Crystal, Space group, Functional, Remark, ΔHf [eV atom⁻¹]
Zn₂Si₂As₃Sb, C2, HSE06, doubtful: it includes the strain energy of another functional's geometry, -0.21